DFT results

[r2SCAN+rVV10 on rescaled rev-vdW-DF2 geometries] Br in place of one Pd atom 4.5 Å below the Pd(111) surface (remark: the same calculation in rev-vdW-DF2 missed its lab check on pure metals): substitution energy (Br taken from gaseous HBr minus ½ H2, Pd returned to solid Pd) = 1.60 eV
[PBEsol] (0001)-oriented β-Si3N4 with 6.0 NH2 and 6.0 NH surface species per nm², band of the rock of NH2 bonded to Mo (one mode per cell) at the reacting site after the step N-MoCl4* + NH3 → N-MoCl3(NH2)* + HCl (earlier: MoCl5 binds at N-H and loses Cl as HCl; one surface proton had also moved), 1.5 nm² cell (remark: not checked against measurements; the product may have lower forms): infrared intensity (per cell, field normal to the surface) = 0.1 km/mol